Task: estimate the PBEsol result for CoNi3Cu2In2 (Fmmm).
Answer: magnetization M 0.09 μB/atom

Q: What does PET-OMAD-S (machine-learned potential) give for orthorhombic strontium dihydride (remark: without LO-TO splitting)?
A: The highest-frequency Γ mode without LO–TO splitting is 1043 cm-1.